PBEsol run on BaTiO3 (space group Amm2), +3.38% shear strain between [100] and [001] finished: lowest optical phonon at the zone centre (negative if imaginary) = 157.0 cm⁻¹, mean electronic relative permittivity = 5.954, long-wavelength refractive index (mean over directions) = 2.440 [experiment: unstrained BaTiO3 (P4mm): electronic permittivity 5.76 (square of refractive index); unstrained BaTiO3 (orthorhombic, Amm2): refractive index 2.395 (at 589 nm, least principal value)]
PBEsol run on monoclinic AlAs2In2P (space group Cm) finished: lowest optical phonon at the zone centre (negative if imaginary) = 58.56 cm⁻¹
PBEsol run on tetragonal AlCo2La2Si (space group P4mm) finished: lowest optical phonon at the zone centre (negative if imaginary) = 91.08 cm⁻¹
HSE06 run on monoclinic Ba2O8Sn3 (space group C2/m), under biaxial strain of +1.5% in the (001) plane, other dimensions fixed finished: lowest optical phonon at the zone centre (negative if imaginary) = 95.94 cm⁻¹
PBEsol run on tetragonal Ge2TaV2Zr (space group P4mm) finished: lowest optical phonon at the zone centre (negative if imaginary) = 93.88 cm⁻¹
PET-OMat-S (machine-learned potential) run on orthorhombic AgPtSr6 (space group Amm2) finished: lowest optical phonon at the zone centre (negative if imaginary) = 31.98 cm⁻¹
PET-MAD-S 1.6+D3(BJ) (machine-learned potential) run on monoclinic GaSe (space group C2/m), using the GaTe cell parameters finished: lowest optical phonon at the zone centre (negative if imaginary) = 52.62 cm⁻¹
r2SCAN run on Ca2La4CoNi3 (space group Cm), -1% biaxial strain in the (001) plane finished: lowest optical phonon at the zone centre (negative if imaginary) = 44.21 cm⁻¹
MACE-MPA-0 (machine-learned potential) run on cubic CuF6In2Mn (space group Fm-3m) finished: lowest optical phonon at the zone centre (negative if imaginary) = -62.90 cm⁻¹
PBEsol run on trigonal AsHInRb (space group P3m1) finished: lowest optical phonon at the zone centre (negative if imaginary) = 68.47 cm⁻¹
MACE-MPA-0 (machine-learned potential) run on orthorhombic PSbZn (space group I212121) finished: lowest optical phonon at the zone centre (negative if imaginary) = 45.58 cm⁻¹
rVV10 run on SnS2 (space group R-3m) finished: lowest optical phonon at the zone centre (negative if imaginary) = 24.91 cm⁻¹
r2SCAN+rVV10 run on tetragonal ordered Sn0.5Ge0.5O (space group P4mm), -3% (001) biaxial strain finished: lowest optical phonon at the zone centre (negative if imaginary) = 114.6 cm⁻¹
PBEsol run on tetragonal Ga4O4Si (space group I-4) finished: lowest optical phonon at the zone centre (negative if imaginary) = 116.1 cm⁻¹, mean electronic relative permittivity = 6.010, long-wavelength refractive index (mean over directions) = 2.451
PBEsol run on trigonal CsF6NaZr (space group P312) finished: lowest optical phonon at the zone centre (negative if imaginary) = 53.81 cm⁻¹, mean electronic relative permittivity = 1.966, long-wavelength refractive index (mean over directions) = 1.402, birefringence (extraordinary less ordinary index) = -0.003
HSE06+D3 run on rhombohedral BrH2La (space group R-3m), under 6 GPa pressure finished: lowest optical phonon at the zone centre (negative if imaginary) = 51.59 cm⁻¹